DFT results

With ωB97X-D3(BJ), we obtain for gaseous MoCl5(OMe2)⁻ (triplet, anion of: pentachloro(dimethyl ether)molybdenum) a highest chlorine atomic spin population (Hirshfeld) of 0.10 and a Hirshfeld spin population on the dimethyl ether ligand of 0.02.
With B2GP-PLYP-D3(BJ)//ωB97X-D3(BJ), we obtain for the electron-induced dipolar dissociation of gaseous AsOBr2 into Br⁻ and AsOBr⁺ (remark: not checked against measurements) a 0 K thermochemical threshold energy of 8.04 eV.
With rev-vdW-DF2, we obtain for Ti3P-type Ta3Si a highest phonon wavenumber, LO-TO splitting not included of 417 cm⁻¹, a phonon zero-point energy of 0.035 eV per atom and a phonon entropy at 298 K per mole of formula units of 129.2 J/(mol K).
With r2SCAN meta-GGA, we obtain for the point defect Au_i in alpha-quartz SiO2 (overall spin moment 0 μB when the defect charge is +1, 1 μB when it is 0) (remark: one charge is never the lowest (negative U); such values missed their lab check) an emission FWHM at 0 K for hole capture in charge state 0 of 0.55 eV.
Calculations on interstitial Ru in Pb2ZrTiO6 [R3m] with r2SCAN meta-GGA (remark: this charge state isn't settled) yield a nearest-neighbour Ru–O distance, charge state +6 of 1.87 Å, a nearest-neighbour Ru–O distance, charge state +5 of 1.92 Å, a nearest-neighbour Ru–O distance, charge state +4 of 1.92 Å, a nearest-neighbour Ru–O distance, charge state +2 of 2.12 Å, a nearest-neighbour Ru–O distance, charge state +1 of 2.13 Å and a nearest-neighbour Ru–O distance, charge state 0 of 2.12 Å.
With B2GP-PLYP-D3(BJ)//ωB97X-D3(BJ), we obtain for the gas-phase dissociative ionization e⁻ + BaH2 → BaH + H⁺ + 2 e⁻ (remark: not checked against measurements) a 0 K thermochemical threshold energy of 15.84 eV.
Calculations on aqueous [HfCl3(OH)2(H2O)]⁻ (octahedral, singlet) with B3LYP-D4/C-PCM with 12 explicit outer waters yield a d_avg(Hf–Cl) of 2.547 Å, a ⟨r(Hf–OOH)⟩ of 2.014 Å, a Hf–water bond distance (avg.) of 2.221 Å, a number of hydrogen bonds donated to outer-sphere water molecules of 3 and a number of solute–outer water hydrogen bonds with the solute as acceptor of 7.
Calculations on O trapped at a vacancy of Al in CuAl2 [I4/mcm] (O next to 3 Al) with PBEsol on rescaled r2SCAN geometries (remark: not checked against measurements) yield a ZPE-uncorrected E_bind(O_i–vacancy) with attraction taken as positive of 0.29 eV and an O–vacancy binding energy (relative to interstitial O, positive for attraction, with r2SCAN ZPE correction) of 0.29 eV.
Calculations on one Ru atom on free-standing 1L 1H-MoS2 with a 21.8°-misoriented 5-7 tilt boundary with S-S bonds (adsorbed state, relaxed) with r2SCAN+rVV10 (remark: the spin state depends on the k-mesh) yield an atomic moment of ruthenium by Hirshfeld analysis of 0.02 μB and a total spin magnetic moment of 2 μB.
With LAK ΔSCF on r2SCAN geometries, we obtain for an O atom (neighbours Ga at 1.87 Å (which has 4 O), Ga at 1.87 Å (4 O), In at 2.13 Å (4 O); 2.81 Å from the defect) at an O vacancy holding one H (charge +1; as H on metal; the missing O was bonded to 3 In and 1 Ga; nearest metals In at 2.2 Å, Ga at 2.3 Å, In at 2.3 Å, In at 2.7 Å and Ga at 3.6 Å) in amorphous InGaZnO4 (remark: not checked against measurements; a learned potential made the glass; without the cell's charged background, about 0.2 eV higher per unit of positive charge) an oxygen 1s core-level binding energy minus its mean value in the film without defects of 0.43 eV.
With r2SCAN+rVV10, we obtain for the band of the antisymmetric C-H stretch of CH2 bonded to two C (mixed with the antisymmetric C-H stretch of CH2 bonded to C and Si; one mode per cell) at the reacting site after the step Si-H* + Si(nPr)(OMe)3 → Si-Si(nPr)(OMe)2* + MeOH on hydrogen-terminated silicon (100)-(2×1) with one hydrogen atom at each end of every dimer (supercell cross-section 1.2 nm²) (remark: not checked against measurements; this method's intensities are noisy on Si and Ge, and weak ones by twofold or more; the product may have lower forms) an infrared intensity I⊥ (per cell, field perpendicular to the surface plane) of 1.1 km/mol.
With scalar-relativistic r2SCAN, we obtain for the Ar–Rb pair (neutral atoms, isolated) (μ < 0 if Rb is δ−, lowest-energy electronic solution found) an electric dipole moment μ(r = 3 Å) of -1.85 D, an electric dipole moment μ(r = 3.25 Å) of -1.70 D and an electric dipole moment μ(r = 3.5 Å) of -1.48 D.
Calculations on the gas-phase electron-impact dissociative ionization SO2Br2 + e⁻ → O⁺ + SOBr2 + 2e⁻ with ωB97M-V//ωB97X-D3(BJ) (remark: not checked against measurements) yield a 0 K thermochemical threshold energy of 17.72 eV.
Calculations on Bi_Te in free-standing monolayer 2H-MoTe2 with HSE06 hybrid DFT (remark: the spin is unsure; such sites, shapes and spins missed their lab check) yield a net spin magnetic moment (q = +1) of 2 μB.
With ωB97M-V/C-PCM//B3LYP-D4, we obtain for the aqueous cleavage of the Si-O bond of Si(CH2NH2)(OH)2-OSiH3 (a cluster model of a low-k film or a silane's monolayer) by OH⁻ (extra explicit waters: 3, etchant: 1 M, mechanism: associative) (remark: this method missed its lab check) a Gibbs energy of activation at 25 °C taken as the largest increase from the reactants or any preceding minimum of 57.8 kJ mol⁻¹ and a per-bond log10 TST rate (rate in s⁻¹) for 1 M etchant at T = 25 °C of 2.7.
Calculations on AuMe3(PMe3) adsorbed on hydroxylated α-Al2O3(0001), with 15.3 bridging OH per nm² (not dissociated, surface concentration 0.73E14 cm-2) with HSE06-D3//r2SCAN+rVV10 (remark: not checked against measurements) yield a binding energy to the surface (negative if bound) of -1.27 eV.
With PBEsol on r2SCAN+rVV10 geometries, we obtain for an unsupported 6-cation-layer Hf0.5Zr0.5O2 (-111) slab cleaved from the monoclinic P21/c phase (Hf and Zr in alternate planes, bare, doped with 2 Gd for Hf and 1 O vacancy per 44 Å² cell, dopants in the outermost cation layer) (remark: not checked against measurements) a dissolution energy of bixbyite Gd2O3 with displaced host cations forming monoclinic HfO2 of -0.392 eV per Gd and a change in vacuum-level discontinuity on dopant incorporation (surface near the dopants minus remote surface) of -1.11 eV.
Calculations on the Te–Bi pair (neutral atoms, isolated) (state: lowest found, energy reference: free atoms) with scalar-relativistic r2SCAN (remark: not checked against measurements) yield an interatomic potential at 0.4 Å of 9209.3 eV, an interatomic potential at 0.45 Å of 6486.5 eV, an interatomic potential at 0.5 Å of 4730.1 eV, an interatomic potential at 0.6 Å of 2669.1 eV, an interatomic potential at 0.7 Å of 1560.7 eV and an interatomic potential at 0.8 Å of 957.6 eV.
With rev-vdW-DF2, we obtain for the splitting of surface-bound RhF into adsorbed rhodium and fluorine atoms on Rh(111) (remark: this method puts whole depositions too far uphill) an energy of reaction with all species adsorbed separately of 0.64 eV.
Calculations on a free-standing (001) slab of tetragonal (P42/nmc) Hf0.5Zr0.5O2 with 6 cation layers (indexing cell: 3.6 × 3.6 × 5.2 Å, cation order: alternating Hf/Zr planes, H2O coverage: 4 per 26 Å² cell on each face) with r2SCAN on r2SCAN+rVV10 geometries (remark: not checked against measurements) yield a parent-crystal ΔE vs. bulk monoclinic (P21/c) of 113.7 meV per cation.
Calculations on the S–Os pair (neutral atoms, isolated) (state: lowest found, energy reference: free atoms) with scalar-relativistic LDA (remark: not checked against measurements) yield an interatomic potential at 0.3 Å of 7114.9 eV, an interatomic potential at 0.35 Å of 4762.7 eV, an interatomic potential at 0.4 Å of 3297.2 eV, an interatomic potential at 0.45 Å of 2326.4 eV, an interatomic potential at 0.5 Å of 1671.3 eV and an interatomic potential at 0.6 Å of 918.9 eV.
With r2SCAN meta-GGA, we obtain for Cu at the Mo(110)/TiN(001) coincidence interface (areal solute density 1/0.84 nm⁻², commensurate 12:10 surface cells, θ = 26.2°, ε(TiN) = -1.9%, -4.1%) (remark: this method missed its lab check; an idealized interface, with no sites tried inside the TiN; the fracture surfaces are metastable) a Rice-Wang strengthening energy per solute atom (positive = strengthening, negative = embrittling), solute remaining on the TiN surface of 2.37 eV and a ΔW_sep (solute on the TiN fracture surface) of 0.45 J/m².
With B2GP-PLYP-D3(BJ)//ωB97X-D3(BJ), we obtain for the gas-phase dissociative ionization e⁻ + SnMeF3 → SnF3 + CH3⁺ + 2 e⁻ (remark: not checked against measurements) a 0 K thermochemical threshold energy of 12.80 eV.
Calculations on Rh(CH2CHCH)(CO)2 on Al/Rh-terminated RhAl(110) with rev-vdW-DF2 yield a minimum adsorbate–surface Rh–Al distance of 2.43 Å, a shortest adsorbate-surface Rh-Rh bond length of 2.78 Å, a minimum adsorbate–surface C–Rh distance of 2.06 Å, a r_max(Rh–C), adsorbate-internal bonds of 2.10 Å, a largest C-C bond length inside the adsorbate of 1.46 Å and a r_max(C–O), adsorbate-internal bonds of 1.18 Å.